Computed values

Within r2SCAN on HSE06 geometries, the Cr$_\text{i}$–Zn$_\text{Si}$ pair in diamond cubic Si (Fd-3m, #227) (q = -1, S = 5/2, approximately C_3v symmetry) is found to have a total spin-up minus spin-down population of the Cr atoms of 3.65 electrons, a total spin-up minus spin-down population of the Si atoms of 1.30 electrons and a total spin-up minus spin-down population of the Zn atoms of 0.05 electrons.